Computed values

Ti4SnN2O (space group P-6m2), neutral Ti vacancy (3-fold site), 32-atom cell, from the pure elements | r²SCAN | E_f 1.86 eV
SrPd4Si (space group Pmma), neutral Sr vacancy, 24-atom cell, from the pure elements | HSE06 (remark: doubtful: it includes the strain energy of another functional's geometry) | E_f 3.71 eV
Mg2In3GaO8 (space group R-3m), neutral Ga vacancy defect (VGa), 56 atoms per supercell, pure elements as reference | r²SCAN | E_f 9.43 eV
Ti2BN (space group Cmcm), neutral antisite B on the N sublattice (BN), 32 atoms per supercell, pure elements as reference | r2SCAN+rVV10 | E_f 2.84 eV
Ti5Ta5Si6 (space group Amm2), neutral Ta vacancy defect (VTa) (next to 5 Si, 6 Ta and 4 Ti), 32 atoms per supercell, pure elements as reference | PET-OMat-S (machine-learned potential) | E_f 3.29 eV
TiNi6Ge (space group P4/mmm), neutral Ge vacancy defect (VGe), 32 atoms per supercell, pure elements as reference | r²SCAN | E_f 2.75 eV
Ba3CaSe4 (space group P4/mmm), neutral Se vacancy defect (VSe) (next to 2 Ba and 4 Ca), 32 atoms per supercell, pure elements as reference | PBEsol | E_f 4.08 eV
Cd5Zn3S8 (space group P3m1), neutral Cd vacancy defect (VCd) (site 4 of 5), 48 atoms per supercell, pure elements as reference | r²SCAN | E_f 4.35 eV
RuCuZn2 (space group P4/mmm), neutral Cu vacancy defect (VCu), 32 atoms per supercell, pure elements as reference | r²SCAN | E_f 0.90 eV
Ti3Ta2Nb2N7 (space group Cm), neutral Ta vacancy defect (VTa) (site 1 of 2), 42 atoms per supercell, pure elements as reference | PBEsol | E_f 3.05 eV
HfCo2Ga (space group P6_3/mmc), neutral native Ga interstitial (Ga_{i}), 32 atoms per supercell, pure elements as reference | r²SCAN (remark: doubtful: the cells may be in different spin or electronic states, so their differences needn't come from the stated change) | E_f -2.46 eV
Ge5Si5C2 (space group P1), neutral Ge vacancy defect (VGe) (site 1 of 5), 48 atoms per supercell, pure elements as reference | PET-OMAD-S (machine-learned potential) | E_f -0.10 eV